cubic PuIn₃ (Pm3̄m) | DFT (r2SCAN) | heat of formation: -0.43 eV/atom
CaRhSi3 (I4mm) | DFT (r2SCAN) | heat of formation: -0.64 eV/atom
Fe5Pt6Cu (Cmmm) | DFT (r2SCAN) | heat of formation: -0.32 eV/atom
orthorhombic TaPdPt (Ama2) | DFT (r2SCAN) | heat of formation: -0.66 eV/atom